Simulation summary

CsNa2BSeS2 (space group Pmmn); r2SCAN+rVV10 shifted to the HSE06 gap; long-wavelength refractive index 1.94; high-frequency dielectric constant 3.77; refractive index n (λ = 589 nm) 2.01; birefringence in the long-wavelength limit 0.212; birefringence value (Δn) at λ = 589 nm 0.253; ν$_d$ 18
L12 Mn3Ge (space group Pm-3m); r2SCAN; spectral reflectance R(λ) at 450 nm 50 %; spectral reflectance R(λ) at 550 nm 57 %; spectral reflectance R(λ) at 633 nm 53 %; spectral reflectance R(λ) at 650 nm 52 %
HSi$_3$ (space group #166); HSE06; calculated minimum vertical gap between the valence and conduction bands 2.09 eV; calculated SOC-corrected band gap 1.43 eV
InPtSb (space group #216); r2SCAN; barycentre of the filled part of the Sb 5s band referenced to the Fermi energy -9.90 eV; number of electrons in occupied 5p states per Sb atom 3.2; barycentre of the filled part of the Sb 5p band referenced to the Fermi energy -4.23 eV